First-principles data

HgZn7Se8 (Pm), P substituting for Se (site 3 of 8), 1 in 16 by r2SCAN+D3(BJ) (remark: doubtful) => net spin moment of the cell 0.410 μB, largest spin moment on one atom 0.091 μB
NbZr$_4$N$_4$ (#87) by PET-MAD-S 1.6 (machine-learned potential) => lowest optical phonon at the zone centre (negative if imaginary) 152.7 cm⁻¹
VLi$_2$GeO$_5$ (#129), Mg replacing Li (Mg$_{\mathrm{Li}}$), 12.5% Mg substitution by r2SCAN meta-GGA => lattice constant a 6.556 Å, lattice constant c 4.479 Å, mean distance from the doped site to its 4 nearest neighbours 2.055 Å, change in volume per atom 0.867 %
Zn$_2$BeMgO$_4$ (#121), neutral Zn monovacancy (V$_{\mathrm{Zn}}$), cell size N$_{atoms}$ = 40 by rMS-RPBEl => computed widest gap near the Fermi level 2.241 eV, computed gap between filled and empty levels 0.000 eV
TaSiTe (#129) by HSE06+D3(BJ) (remark: doubtful: it includes the strain energy of another functional's geometry) => energy of formation -0.50 eV/atom
Zn$_2$PtY$_3$ (#164) by PET-OMAD-S (machine-learned potential) => shear modulus (Hill average) 35.23 GPa, Young's modulus (Hill average) 92.30 GPa, elastic constant C11 133.4 GPa, elastic constant C12 61.61 GPa, elastic constant C13 48.76 GPa, elastic constant C33 144.1 GPa
MoNbS$_3$Se (#8) by rVV10 => density of states within about 0.4 eV of the Fermi level 0.419 states/eV per atom, spin polarisation near the Fermi level 0.62 %, largest spin moment on one atom 0.173 μB
Hf$_3$SiN (110) (#63), 12.9 Å thick film by optB88-vdW => work function 3.86 eV
ordered Zr$_{0.25}$Ti$_{0.75}$Te$_2$, As replacing Te (As$_{\mathrm{Te}}$) (next to 3 Ti) in a sheet, substitution level 1/24 by r2SCAN meta-GGA (remark: doubtful) => work function 5.28 eV
TaSi2 (P3112), W substituting for Ta, 1 in 9 by DFT-LDA (remark: doubtful: it includes the strain energy of another functional's geometry) => substitution energy 0.61 eV
Ni$_6$CoFe (#63) by PBEsol+DMFT => largest lasting moment of a d shell in the paramagnet 2.584 μB, largest instantaneous moment of a d shell 2.791 μB
ordered Y$_2$OI$_{0.5}$Br$_{1.5}$ (#8) by r2SCAN+D3(BJ) => energy of mixing from Y2OBr2 and Y2OI2 in the C2/m structure 1.672 meV/atom
Ga$_2$Mg$_3$Si$_3$N$_8$ (#81), neutral antisite Mg on the Ga sublattice (Mg$_{\mathrm{Ga}}$) (site 2 of 2), 32-atom supercell, elemental reference states by optPBE-vdW (remark: doubtful: it includes the strain energy of another functional's geometry) => defect formation energy 0.20 eV
TeAsI (#11), free-standing 2D crystal, 2L by HSE06+D3 => ionization energy 5.79 eV
VNb$_2$Ta$_2$N$_5$ (#187), neutral antisite vanadium on the Ta sublattice, 40-atom supercell, elemental reference states by PET-OMAD-S (machine-learned potential) => defect formation energy 0.13 eV
CuZr$_6$Sb$_2$ (#189) by r2SCAN meta-GGA => density of states within about 0.4 eV of the Fermi level 0.758 states/eV per atom
Ga$_3$Co$_2$Sc (#63) by HSE06 hybrid DFT => volume 14.5 Å³/atom
GeSi$_5$ (#38), C replacing Ge (C$_{\mathrm{Ge}}$), substitution level 1/12 by MS0 (remark: doubtful: it includes the strain energy of another functional's geometry) => substitution energy 1.62 eV
AlZnPdRh (110) (#99), 10.7 Å thick film by BEEF-vdW => density of states within about 0.2 eV of the Fermi level 0.332 states/eV per atom
MnB$_2$TiO$_6$ (#148), Al replacing B (Al$_{\mathrm{B}}$), 12.5% Al substitution by r2SCAN+rVV10 => computed widest gap near the Fermi level 1.638 eV, computed gap between filled and empty levels 1.638 eV
Nb$_3$Si$_2$ (#127), Ir replacing Nb (Ir$_{\mathrm{Nb}}$) (6-fold site), substitution level 1/18 by DFT (PBEsol) => substitution energy 1.18 eV
Hf4O (C2/c), Ta substituting for Hf (14-fold site), 1 in 24 by optB88-vdW (remark: doubtful: it includes the strain energy of another functional's geometry) => substitution energy 0.81 eV
HfCoGe (Pnma), (001) surface, 7.1 Å film by HISS => density of states within about 0.2 eV of the Fermi level 0.344 states/eV per atom
SrSiBi$_2$O$_8$ (#147) by PET-OMAD-S (machine-learned potential) => volume 13.7 Å³/atom